Calculated properties

## Ga₄PAsBi₂ (Cm)
r2SCAN results
average distance from Bi to its 4 nearest neighbors: 2.676 Å

## In₂Al₂As₂BiSb (Pmm2), 1 + 1 superlattice
PBEsol results
average distance from Bi to its 4 nearest neighbors: 2.769 Å